First-principles data

pyrite-type RhTe<sub>2</sub> by DFT (PBEsol) => net magnetization 0.00 μB/atom
Co<sub>3</sub>PtH in #221 by r2SCAN meta-GGA => net magnetization 1.11 μB/atom
MnSn<sub>2</sub>O<sub>6</sub> in #136 by r2SCAN+U => net magnetization 0.33 μB/atom
AgSe in #194 by r2SCAN meta-GGA => net magnetization 0.00 μB/atom
Li<sub>4</sub>Sn in #74 by r2SCAN meta-GGA => net magnetization 0.07 μB/atom
HgGa2Te4 in Cmce by r2SCAN+rVV10 => net magnetization 0.00 μB/atom
TlI<sub>7</sub> in #55 by r2SCAN+rVV10 => net magnetization 0.00 μB/atom
BaSrBiS₄ in Cm by r2SCAN+rVV10 => net magnetization 0.00 μB/atom
SrGaGeH in #156 by r2SCAN meta-GGA => net magnetization 0.00 μB/atom
Ti<sub>5</sub>Nb<sub>8</sub> in #87 by DFT (PBEsol) => net magnetization 0.00 μB/atom
Sr8LaRh in R-3m by DFT (PBE) => net magnetization 0.00 μB/atom
SmRu<sub>2</sub>SiN in #63 by DFT (PBE) (remark: 4f moments left out) => net magnetization 0.00 μB/atom